[r²SCAN] polar orthorhombic (Pca21) ZrO2 with Y on 3.12% of the cation sites and V on 3.12% of the cation sites, stress-free, one quasi-random Zr30YVO64 cell, uniform polarization reversal with the polar and spacer layers swapping roles (remark: the same calculation in r2SCAN+rVV10 missed its lab check; real films switch at far lower fields): intrinsic switching field from the maximum slope of the energy path, forward = 7.3 MV/cm, E_c,int from the path's maximum slope, backward direction = 7.9 MV/cm
[HSE06] H at an interstitial site in a-In₂O₃, 180-atom supercell, sample 7, E_F at the CBM, referenced to ½H₂ (remark: a learned potential made the glass; not checked against measurements): minimum formation energy among the sites for charge +1 = -1.53 eV